First-principles data

AuInSn (P4₂/mmc), Al-for-Sn substitution, 1 in 8
functional: DFT (PBEsol)
N(E) within ~0.4 eV of EF: 0.355 states/eV per atom

Pt₂AgB (P2₁/m), Zn-for-Ag substitution, 1 in 8
functional: HSE06 hybrid DFT
N(E) within ~0.4 eV of EF: 0.192 states/eV per atom

Y₂Ir₄GaGe₃ (P-4m2), neutral Y vacancy defect, 30-atom cell
functional: optPBE-vdW
N(E) within ~0.4 eV of EF: 0.464 states/eV per atom

ordered Sn₀.₅Ge₀.₂₅Si₀.₂₅ (Ama2)
functional: optPBE-vdW
N(E) within ~0.4 eV of EF: 0.134 states/eV per atom

Co₁₃Pd (Cm)
functional: DFT (PBEsol)
N(E) within ~0.4 eV of EF: 0.959 states/eV per atom
spin polarization near the Fermi level: -52.66 %
maximum spin magnetic moment on a single atom: 1.751 Bohr magnetons

Nb14AlB13 (C2)
functional: HSE06 hybrid DFT
N(E) within ~0.4 eV of EF: 0.205 states/eV per atom

YPd3Ga4 (P4/mmm)
functional: DFT (PBEsol)
N(E) within ~0.4 eV of EF: 0.475 states/eV per atom

MAX-phase Ti₂GaC
functional: r2SCAN+SOC
N(E) within ~0.4 eV of EF: 0.356 states/eV per atom

HfW₂RuO₈ (Cmm2)
functional: r2SCAN meta-GGA
N(E) within ~0.4 eV of EF: 0.325 states/eV per atom

Fe₂PdMn₃Ni₉ (Imm2)
functional: DFT (PBEsol)
N(E) within ~0.4 eV of EF: 1.139 states/eV per atom
spin polarization near the Fermi level: -5.13 %
maximum spin magnetic moment on a single atom: 3.163 Bohr magnetons
mixing energy relative to FeMnNi₃ and PdMnNi₃ in the Imm2 structure: -8.936 meV per atom

TaPd₅Al (P4/mmm)
functional: DFT (PBEsol)
N(E) within ~0.4 eV of EF: 0.460 states/eV per atom

D022 NbAl₃, Au-for-Nb substitution, 1 in 9
functional: MS0
N(E) within ~0.4 eV of EF: 0.199 states/eV per atom

TiTaSe₄ (C2/m)
functional: r2SCAN meta-GGA
N(E) within ~0.4 eV of EF: 0.368 states/eV per atom

SrAl₃Si (I4mm), neutral Sr vacancy defect, 45-atom cell
functional: DFT (PBEsol)
N(E) within ~0.4 eV of EF: 0.355 states/eV per atom

Eu3Cu2Zn2P4 (P-3m1)
functional: r2SCAN meta-GGA
N(E) within ~0.4 eV of EF: 1.441 states/eV per atom
spin polarization near the Fermi level: 97.48 %
maximum spin magnetic moment on a single atom: 6.861 Bohr magnetons

RuAgO₄ (C2/c)
functional: BLYP
N(E) within ~0.4 eV of EF: 0.525 states/eV per atom